DFT results

r2SCAN predicts that Ti2B2C (P-6m2) has a theoretical band gap of 0.0 eV.
r²SCAN+rVV10 gives KSrP (P4/nmm) an atomic volume of 35 Å³ per atom.
r2SCAN gives perovskite YGaO3 (Pnma) (temperature: 300) a max. principal κL (300 K, BTE, r2SCAN) of 7.45 W/m-K, a lattice thermal conductivity along the least conductive direction at 300 K (BTE, r2SCAN) of 6.65 W/m-K, a κL anisotropy (max/min) at 300 K from the r²SCAN phonon BTE of 1.12, an isotopically pure average lattice thermal conductivity at 300 K (r2SCAN, BTE) of 7.16 W/m-K, a mean ratio of phonon line width to phonon frequency at 300 K (DFT-BTE, r2SCAN) of 2.3 % and an off-diagonal fraction κOD/κL at 300 K (BTE, r2SCAN) of 9 %.
r²SCAN+rVV10 predicts that Na3NiGaSi (P-3m1) has an atomic volume of 26 Å³ per atom.
r²SCAN+rVV10 predicts that Ba2Sb3 (Immm) has a width of the hyperbolic energy window of 0.45 eV, a chroma of 2, a CIE L* of 75, a CIELAB a* of 2, a CIE b* of 0.00 and a lowest plasma energy Ep over electric-field directions of 0.71 eV.
r2SCAN predicts that LiCrSe2 (Pnnm) (remark: the magnetic order is undecided) has a magnetic moment per atom of 0.8 μ_B/atom.
the Bethe-Salpeter equation (on r²SCAN's bands) gives Y(NH2)3 (R3c) a Bethe-Salpeter binding energy Eb of the first singlet exciton of 0.784 eV, a splitting between the lowest singlet and the lowest bright exciton of 0.000 meV, an energy difference ΔE between the first non-dark singlet state and the lowest singlet state of 0.000 meV, a total oscillator strength of the first bright excitonic transition of 2.18 per nm³, an oscillator strength of the first bright exciton along its strongest polarization direction of 6.5 per nm³ and a singlet–triplet exchange splitting of the lowest exciton of 104.5 meV.
r²SCAN+rVV10 gives Sn2GeCl6 (P21/c) an atomic volume of 26 Å³ per atom.